At the transition-state theory on optB88-vdW//r²SCAN+rVV10 level, the reaction N-H* + Mo(NtBu)2(NMe2)2 → N-Mo(NtBu)2(NMe2)* + HNMe2 (Mo(NtBu)2(NMe2)2 = bis(tert-butylimido)bis(dimethylamido)molybdenum) at a full inhibitor layer of acetic acid (bound by AcOH + NH2* → C2H3O2* + NH3; 4.3 per nm²), less one molecule per cell, on a-Si$_3$N$_4$ with 4.3 NH$_2$/nm² and 4.3 NH/nm² (cell footprint 1.16 nm², gas pressure set to 10 Pa) (remark: not checked against measurements; an unconfirmed saddle; its edge-sharing tetrahedra may be unusually reactive; one patch of a glass that a learned potential made; the separated products may be too high; the slab has a lower form; with estimated vibrations) shows a lg(r$_{net}$ / s⁻¹) per site, competing pathways excluded, T = 150 °C of -11.9, a lg(r$_{net}$ / s⁻¹) per site, competing pathways excluded, T = 250 °C of -10.9 and a lg(r$_{net}$ / s⁻¹) per site, competing pathways excluded, T = 350 °C of -10.2.

At the transition-state theory on HSE06-D3(BJ)//r²SCAN+rVV10 level, the reaction [C2H3O2]* + MoOF4 → F* + [C2H3O2]MoOF3 at a full inhibitor layer of acetic acid (bound by AcOH + OH* → C2H3O2* + H2O; 3.4 per nm²) on amorphous SiO$_2$ with 4.1 OH per 100 Å² of surface (cell footprint 1.45 nm², gas pressure set to 10 Pa) (remark: not checked against measurements; from a constrained structure, not a true saddle; one patch of a glass that a learned potential made; the slab has a lower form; with estimated vibrations) shows a lg(r$_{net}$ / s⁻¹) per site, competing pathways excluded, T = 250 °C of 1.5, a lg(r$_{net}$ / s⁻¹) per site, competing pathways excluded, T = 400 °C of 1.0 and a lg(r$_{net}$ / s⁻¹) per site, competing pathways excluded, T = 550 °C of 0.7.

According to transition-state theory on optB88-vdW//r²SCAN+rVV10, the reaction SiMe2(C2H4CF3)(NMe2) → C7H15F3NSi* + H* (by C-H scission; SiMe2(C2H4CF3)(NMe2) = (dimethylamino)dimethyl(3,3,3-trifluoropropyl)silane) on clean Cu(111) surface (cell footprint 0.88 nm², gas pressure set to 10 Pa) (remark: r2SCAN+rVV10 missed its lab check on sticking probabilities; assumes that the H is carried off; crowded by its periodic images) has a lg(r$_{net}$ / s⁻¹) per site, competing pathways excluded, T = 150 °C of -0.3, a lg(r$_{net}$ / s⁻¹) per site, competing pathways excluded, T = 250 °C of -0.6, a lg(r$_{net}$ / s⁻¹) per site, competing pathways excluded, T = 350 °C of -0.8 and a lg(r$_{net}$ / s⁻¹) per site, competing pathways excluded, T = 450 °C of -0.9.

At the transition-state theory on optB88-vdW//r²SCAN+rVV10 level, the reaction EtI → C2H4* + I* + H* (in which further bonds part too; EtI = iodoethane) on bare Ru(0001) (1.01 nm² cell, gas at 10 Pa) (remark: r2SCAN+rVV10 missed its lab check on sticking probabilities; a lower path may exist; a structure isn't fully relaxed; its electronic state is in doubt; other bonds change too) shows a lg(r$_{net}$ / s⁻¹) per site, competing pathways excluded, T = 150 °C of 4.3, a lg(r$_{net}$ / s⁻¹) per site, competing pathways excluded, T = 250 °C of 4.3, a lg(r$_{net}$ / s⁻¹) per site, competing pathways excluded, T = 350 °C of 4.2 and a lg(r$_{net}$ / s⁻¹) per site, competing pathways excluded, T = 450 °C of 4.2.

At the transition-state theory on r²SCAN+rVV10 level, the reaction SnCl4 → SnCl3* + Cl* on amorphous HfO$_2$ with 6.7 OH per 100 Å² of surface (cell footprint 1.19 nm², gas pressure set to 10 Pa) (remark: this method missed its lab check on sticking probabilities; one patch of a glass that a learned potential made; the product can fall back, so it assumes a further step that takes 1 s) shows a lg(r$_{net}$ / s⁻¹) per site, competing pathways excluded, T = 150 °C of -5.2, a lg(r$_{net}$ / s⁻¹) per site, competing pathways excluded, T = 250 °C of -4.2, a lg(r$_{net}$ / s⁻¹) per site, competing pathways excluded, T = 350 °C of -3.6 and a lg(r$_{net}$ / s⁻¹) per site, competing pathways excluded, T = 450 °C of -3.1.

At the transition-state theory on optB88-vdW//r²SCAN+rVV10 level, the reaction O-H* + MoCl5 → O-MoCl4* + HCl at a full inhibitor layer of 1-octanethiol (bound by OctSH + OH* → C8H17S* + H2O; 4.5 per nm²), less one molecule per cell, on amorphous Al$_2$O$_3$ with 7.2 OH per 100 Å² of surface (cell footprint 1.11 nm², gas pressure set to 10 Pa) (remark: not checked against measurements; no saddle was found; one patch of a glass that a learned potential made; the products lie above the transition state; the slab has a lower form; with estimated vibrations) shows a lg(r$_{net}$ / s⁻¹) per site, competing pathways excluded, T = 250 °C of -7.8, a lg(r$_{net}$ / s⁻¹) per site, competing pathways excluded, T = 400 °C of -5.7 and a lg(r$_{net}$ / s⁻¹) per site, competing pathways excluded, T = 550 °C of -4.4.

According to transition-state theory on optB88-vdW//r²SCAN+rVV10, the reaction Mo(PhEt)2 → C16H19Mo* + H* (by C-H scission; Mo(PhEt)2 = bis(ethylbenzene)molybdenum) at a full inhibitor layer of trimethoxy(propyl)silane (bound by Si(nPr)(OMe)3 → SiC5H13O2* + CH2O* + ½ H2; 2.0 per nm²) on clean W(110) surface (cell footprint 1.48 nm², gas pressure set to 10 Pa) (remark: not checked against measurements; assumes that the H is carried off; the inhibitors move aside, over an unknown barrier; with estimated vibrations) has a lg(r$_{net}$ / s⁻¹) per site, competing pathways excluded, T = 150 °C of -15.2, a lg(r$_{net}$ / s⁻¹) per site, competing pathways excluded, T = 250 °C of -12.9 and a lg(r$_{net}$ / s⁻¹) per site, competing pathways excluded, T = 350 °C of -11.2.

At the transition-state theory on rev-vdW-DF2//r²SCAN+rVV10 level, the reaction Mo(CO)6 → Mo(CO)6* (between the inhibitors) at a full inhibitor layer of trimethylamine (bound by NMe3 → C3H8N* + ½ H2; 3.3 per nm²) on clean Mo(110) surface (cell footprint 1.54 nm², gas pressure set to 10 Pa) (remark: not checked against measurements; from a constrained structure, not a true saddle; the top may be a constrained point on the way into the layer; with estimated vibrations) shows a lg(r$_{net}$ / s⁻¹) per site, competing pathways excluded, T = 150 °C of -1.0, a lg(r$_{net}$ / s⁻¹) per site, competing pathways excluded, T = 250 °C of -1.2 and a lg(r$_{net}$ / s⁻¹) per site, competing pathways excluded, T = 350 °C of -1.2.